Si(100)-(2×1), with one OH and one H on each dimer, and every OH on the same side of the row, band of the bend of OH bonded to Si (one mode per cell) at the reacting site after the step O-H* + MoO2Cl2 → O-MoO2Cl* + HCl, 1.2 nm² cell; r2SCAN+rVV10 (remark: the product may have lower forms); harmonic vibrational frequency 881 cm⁻¹
dried a-SiO2 with strained, exposed Si and 1.4 × 10¹⁴ free OH groups per cm², band of the bend of OH bonded to Si (mixed with the Si-O stretch of OH bonded to Si; the lower in wavenumber of 2 such; one mode per cell), simulation cell of 1.5 nm²; rev-vdW-DF2 (remark: such values missed their lab check in r2SCAN+rVV10; one small patch, and a learned potential made the glass); harmonic vibrational frequency 820 cm⁻¹